Computed values

At the mBEEF level, Si3C (Imm2) shows a density of states within about 0.2 eV of the Fermi energy of 0.086 states/eV per atom. At the DFT-LDA level, Ir2RhPt (Pmm2) shows a density of states within about 0.2 eV of the Fermi energy of 1.085 states/eV per atom and an average Fermi velocity of 4.389 10⁵ m/s. At the WC level, CaCu4In (F-43m) (uniaxial strain ε = -0.75% along [001]) shows a density of states within about 0.2 eV of the Fermi energy of 0.483 states/eV per atom. At the GGA-PBEsol level, Y3Co2Ga (P4/mmm) (ε_biax = -2.25% in the (001) plane) shows a density of states within about 0.2 eV of the Fermi energy of 0.528 states/eV per atom, a spin polarization ratio near the Fermi energy of 8.52 %, a maximum atom-resolved spin moment of 0.678 Bohr magnetons, an energy relative to the unstrained structure of 5.343 meV atom⁻¹ and a half-trace of the in-plane stress tensor (compression negative) of -2.303 GPa.